Calculated properties

amorphous ScYO3 in contact with WSe2 monolayer by dielectric-dependent PBE0 (remark: a learned potential made the glass; this method failed its lab check) => computed band gap of the dielectric 5.879 eV
amorphous Al0.9Si0.1O1.55 in contact with GaN by dielectric-dependent PBE0 (remark: a learned potential made the glass) => computed band gap of the dielectric 7.502 eV
amorphous Dy0.8Mg0.2O1.4 in contact with GaN by dielectric-dependent PBE0 (remark: a learned potential made the glass; 4f levels left out) => computed band gap of the dielectric 5.424 eV
amorphous Ga0.8Al0.2O0.91N0.39 on 4H-SiC by dielectric-dependent PBE0 (remark: a learned potential made the glass) => computed band gap of the dielectric 3.908 eV
amorphous Nb0.8Ti0.2O2.4 in contact with 4H-SiC by dielectric-dependent PBE0 (remark: a learned potential made the glass) => computed band gap of the dielectric 5.294 eV
amorphous Si0.6La0.4O1.31N0.33 in contact with Si by dielectric-dependent PBE0 (remark: a learned potential made the glass; this method failed its lab check) => computed band gap of the dielectric 5.914 eV
amorphous AlPO4 in contact with MoS2 monolayer by dielectric-dependent PBE0 (remark: a learned potential made the glass; this method failed its lab check) => computed band gap of the dielectric 9.065 eV
amorphous Ba0.6Si0.4O1.2N0.13 in contact with GaSb by dielectric-dependent PBE0 (remark: a learned potential made the glass; this method failed its lab check) => computed band gap of the dielectric 5.182 eV
amorphous Ti0.7Ta0.3O2.15 in contact with GaN by dielectric-dependent PBE0 (remark: a learned potential made the glass) => computed band gap of the dielectric 4.877 eV
amorphous Si0.9La0.1O1.67N0.19 in contact with GaN by dielectric-dependent PBE0 (remark: a learned potential made the glass) => computed band gap of the dielectric 7.505 eV
amorphous Ti0.7Al0.3O1.85 on 4H-SiC by dielectric-dependent PBE0 (remark: a learned potential made the glass) => computed band gap of the dielectric 5.290 eV
amorphous Si0.6Hf0.4O1.71N0.19 in contact with Si3Ge by dielectric-dependent PBE0 (remark: a learned potential made the glass; this method failed its lab check) => computed band gap of the dielectric 7.166 eV
amorphous LaO0.91N0.39 in contact with GaN by dielectric-dependent PBE0 (remark: a learned potential made the glass) => computed band gap of the dielectric 2.800 eV
amorphous P0.7Al0.3O2.2 in contact with GaSb by dielectric-dependent PBE0 (remark: a learned potential made the glass; this method failed its lab check) => computed band gap of the dielectric 9.143 eV
amorphous Mg0.6Sr0.4O0.61N0.26 in contact with GaN by dielectric-dependent PBE0 (remark: a learned potential made the glass) => computed band gap of the dielectric 2.416 eV
amorphous Hf0.7In0.3O1.85 on 4H-SiC by dielectric-dependent PBE0 (remark: a learned potential made the glass) => computed band gap of the dielectric 4.877 eV
amorphous Mg0.7Al0.3O1.15 on Ge by dielectric-dependent PBE0 (remark: a learned potential made the glass; this method failed its lab check) => computed band gap of the dielectric 6.148 eV
amorphous La0.8Zr0.2O1.6 in contact with 4H-SiC by dielectric-dependent PBE0 (remark: a learned potential made the glass) => computed band gap of the dielectric 5.475 eV
amorphous AlBO3 in contact with InGaP2 by dielectric-dependent PBE0 (remark: a learned potential made the glass; this method failed its lab check) => computed band gap of the dielectric 8.479 eV
amorphous Si0.9Mg0.1O1.16N0.5 in contact with GaN by dielectric-dependent PBE0 (remark: a learned potential made the glass) => computed band gap of the dielectric 6.646 eV
amorphous Hf0.8P0.2O2.1 in contact with GaN by dielectric-dependent PBE0 (remark: a learned potential made the glass) => computed band gap of the dielectric 6.957 eV
amorphous Hf0.8Si0.2O1.45N0.36 in contact with 4H-SiC by dielectric-dependent PBE0 (remark: a learned potential made the glass) => computed band gap of the dielectric 5.290 eV
amorphous AlPO4 in contact with InGaAs2 by dielectric-dependent PBE0 (remark: a learned potential made the glass; this method failed its lab check) => computed band gap of the dielectric 9.065 eV
amorphous BaSiO3 on GaN by dielectric-dependent PBE0 (remark: a learned potential made the glass) => computed band gap of the dielectric 6.905 eV
amorphous Al0.8Hf0.2O0.97N0.42 in contact with GaN by dielectric-dependent PBE0 (remark: a learned potential made the glass) => computed band gap of the dielectric 5.131 eV
amorphous Zr0.6Ta0.4O2.2 in contact with Si by dielectric-dependent PBE0 (remark: a learned potential made the glass; this method failed its lab check) => computed band gap of the dielectric 5.487 eV
amorphous Al2Si2O7 in contact with Ge by dielectric-dependent PBE0 (remark: a learned potential made the glass; this method failed its lab check) => computed band gap of the dielectric 8.554 eV
amorphous Al0.5Ho0.5O0.91N0.39 in contact with GaN by dielectric-dependent PBE0 (remark: a learned potential made the glass; 4f levels left out) => computed band gap of the dielectric 4.447 eV
amorphous Hf0.9Ta0.1O1.49N0.37 in contact with GaN by dielectric-dependent PBE0 (remark: a learned potential made the glass) => computed band gap of the dielectric 4.579 eV
amorphous Al2Mg2O5 in contact with MoSe2 monolayer by dielectric-dependent PBE0 (remark: a learned potential made the glass; this method failed its lab check) => computed band gap of the dielectric 6.593 eV
amorphous Ti0.8Al0.2O1.9 on GaN by dielectric-dependent PBE0 (remark: a learned potential made the glass) => computed band gap of the dielectric 4.718 eV
amorphous Ti0.7Si0.3O2 in contact with WS2 monolayer by dielectric-dependent PBE0 (remark: a learned potential made the glass; this method failed its lab check) => computed band gap of the dielectric 5.901 eV